formula & space group & method & colour CIELAB (L*) & colour CIELAB (a*) & colour CIELAB (b*) & colour CIELAB (C*) \\
\hline
InK2As2 & #12 & r2SCAN+rVV10 & 63 & 1 & -2 & 2 \\
AuAl7 & Fm-3m & r2SCAN meta-GGA & 92 & 1 & -1 & 1 \\